Simulation summary

formula; space group; case; theory; remark; result
tetragonal Sr3NdF9; P4mm; -; HISS; 4f levels left out; "calculated bandgap energy Eg from HISS 8.47 eV; calculated Eg^dir − Eg (HISS) 0.07 eV"
BaNiC2; P41; temperature: 600, bands: hse06, carriers: electrons, doping: 19; strained cells' stresses (r²SCAN+rVV10); -; longitudinal elastic modulus (AMSET input) 158 GPa
hexagonal VSi2N4; P63/mmc; temperature: 300; Boltzmann equation in r²SCAN+rVV10; -; "mean fractional phonon linewidth ⟨Γ/ω⟩ at T = 300 K from vdW-corrected r²SCAN 0.3 %; relative coherence contribution to the lattice thermal conductivity at 300 K (BTE, r2SCAN) 0.06 %"
hexagonal BiInS2; P63/mmc; -; r²SCAN+rVV10; -; "D_calc 6.35 g cm⁻³; decomposition energy ΔEd (compound minus competing phases) 30 meV per atom; E_coh 3.39 eV per atom; D(EF) 0.13 per eV per atom"